## missing O atom with N added, near the boundary of amorphous HfO2 on amorphous In3GaZn2O8, 2.9 Å from interface 1 on the amorphous In3GaZn2O8 side
HISS results
remark: one site in one model; includes a wider rearrangement of the stack; its depth differs with its charge; the same calculation in HSE06 missed its lab check
(+4/+3) charge transition level above the VBM of amorphous In3GaZn2O8: 1.46 eV